Simulation summary

Task: estimate the r2SCAN meta-GGA result for AmNbO$_4$ (space group P2/c).
Answer: splitting between the top valence band and the next same-spin band 0.00 eV

Task: estimate the r2SCAN+U+rVV10 result for CdCl$_6$Mn (space group R$\bar{3}$m).
Answer: splitting between the top valence band and the next same-spin band 0.00 eV

Task: estimate the r2SCAN+rVV10 result for TlTcHBr6 (space group P1).
Answer: splitting between the top valence band and the next same-spin band 0.04 eV

Q: What does r2SCAN+U+rVV10 give for Ca$_3$Cl$_2$Fe$_2$O$_5$ (space group I4/mmm)?
A: The splitting between the top valence band and the next same-spin band is 0.00 eV.